Simulation summary

When Zr4Ru7As6 (space group Im-3m) is calculated with r2SCAN, the B0 is 205 GPa.
We ran r2SCAN shifted to the HSE06 gap on LiFePuO6 (space group P42nm) and found that its RI at 589 nm (polarization ⊥ c) is 2.97 and its index of refraction along c at a wavelength of 589 nm is 3.04.